Calculated properties

Crystal & Symmetry & Case & Functional & Remark & Result \\
\hline
Li$_2$ZnSeS & No. 156 & - & r²SCAN & - & volume 17.9 Å³ per atom \\
KSr$_2$Ta$_3$O$_9$ & No. 164 & - & r2SCAN, for the best-conducting or the mean polarisation & - & energy of the lowest plasmon for the best-conducting or the mean polarisation 2.16 eV \\
K2NiF6 & R-3m & temperature: 300 & r²SCAN & - & lattice thermal conductivity in its best direction at 300 K by the Boltzmann equation in r2SCAN 1.03 W/(m K); mean lattice thermal conductivity with one isotope of each element at 300 K by the Boltzmann equation in r2SCAN 0.91 W/(m K); share of the heat-carrying phonons' scattering that is by four-phonon collisions at 300 K by the Boltzmann equation in r2SCAN 22.0 %; free path beyond which half of the heat is carried at 300 K by the Boltzmann equation in r2SCAN 6.2 nm; lattice thermal conductivity along a at 300 K by the Boltzmann equation in r2SCAN 1.03 W/(m K); lattice thermal conductivity along b at 300 K by the Boltzmann equation in r2SCAN 1.03 W/(m K) \\
B2 ScCu & No. 221 & - & G₀W₀@r2SCAN & - & lifetime of electrons at 2 eV by G0W0 3.6 fs; inelastic mean free path of electrons at 2 eV by G0W0 1.3 nm; inelastic mean free path of electrons at 5 eV by G0W0 0.3 nm; lifetime of holes at 2 eV by G0W0 4.2 fs; inelastic mean free path of holes at 2 eV by G0W0 1.9 nm \\
Cs2Sn5Si3B16N16F24 & P1 & - & HSE & - & volume 16.1 Å³ per atom \\
Li$_2$CaSn$_2$Te$_4$ & No. 160 & - & r2SCANh & - & calculated band gap 1.32 eV \\
Al$_9$O$_{12}$(NO$_2$)F$_2$ & No. 1 & - & HSE & - & calculated band gap 4.88 eV \\
(0001)-oriented BaPdCu surface & No. 187 & - & DFT-LDA & - & surface energy 0.96 J/m² \\
SnGeTe$_2$ & No. 6 & - & Boltzmann equation in r2SCAN+rVV10 & - & share of the lattice thermal conductivity that is tunnelling between modes at 300 K by the Boltzmann equation in r2SCAN 3.65 %; ratio of the lattice thermal conductivity in r2SCAN with dispersion forces at 300 K in the best direction to that in the worst 1.4; lattice thermal conductivity in r2SCAN with dispersion forces at 300 K in the worst direction 2.08 W/(m K); mean width of the phonons, as a share of their frequency, in r2SCAN with dispersion forces at 300 K 2.4 %; mean lattice thermal conductivity at 300 K by the Boltzmann equation in r2SCAN 2.44 W/(m K) \\
Ta$_5$Nb$_4$Ni$_{28}$ & No. 11 & - & r²SCAN & - & density 10.94 g/cm³; energy above competing phases 8 meV/atom; cohesive energy 5.59 eV/atom; states at Fermi level 0.65 per eV per atom \\
BeTiGeO$_5$ & No. 62 & - & r2SCAN, of the electrons alone, at long wavelengths & - & birefringence 0.397; refractive index 2.094 \\
(11$\bar{1}$)-oriented FeSbO$_2$F$_2$ surface & No. 15 & - & r2SCAN+U & - & surface energy 0.50 J/m² \\
Be3SiAs2Te2 & P-4m2 & - & r²SCAN & - & density 4.63 g/cm³; energy above competing phases 19 meV/atom; cohesive energy 3.66 eV/atom \\
ScAl7N8 & P3m1 & - & r²SCAN & without LO-TO splitting & top optical phonon 770 cm⁻¹ \\
MgV$_2$Ir$_3$Sb$_3$ & No. 44 & - & r²SCAN & - & bulk modulus 162 GPa \\
ZnSnO$_2$F$_2$ & No. 51 & - & r²SCAN & - & shear modulus 62 GPa; Young's modulus 165 GPa \\
Sb$_3$AsO$_6$ & No. 2 & - & r2SCAN+rVV10 & - & bulk modulus 21 GPa \\
Rb$_2$RuNOF$_5$ & No. 107 & - & HSE & - & calculated least direct gap 3.54 eV \\
Tl$_2$NiAs$_4$Se$_8$ & No. 2 & - & r2SCAN+rVV10, harmonic & - & lowest optical phonon at Γ (negative if imaginary) by r2SCAN 27 cm⁻¹; highest phonon at Γ without the LO shift by r2SCAN 292 cm⁻¹; lowest phonon among the waves that double the cell (negative if imaginary) by r2SCAN 5 cm⁻¹; most imaginary phonon (negative, or 0 if there is none) by r2SCAN 0 cm⁻¹; top of the phonon spectrum by r2SCAN 295 cm⁻¹; mean phonon frequency by r2SCAN 131 cm⁻¹ \\
MgSnO$_2$F$_2$ & No. 51 & - & r²SCAN & - & shear modulus 71 GPa; Young's modulus 184 GPa \\
RbInS2 & C2/c & - & G₀W₀@r2SCAN & - & least direct gap by G0W0 from r2SCAN 3.95 eV; excess of the least direct gap over the band gap by G0W0 from r2SCAN 0.00 eV \\
LiTaO$_2$ & No. 160 & - & r²SCAN & - & density 9.53 g/cm³; energy above competing phases 26 meV/atom; cohesive energy 6.36 eV/atom \\
NH$_4$Cl phase III & - & - & HSE & - & calculated band gap 6.52 eV \\
Mn$_3$CoB$_4$ & No. 6 & - & phonons alone in PBEsol, with the spins held in order, at 300 K & - & phonon-limited mean free path of electrons at 300 K 3.2 nm; phonon-limited resistivity at 300 K 60.00 μΩ cm \\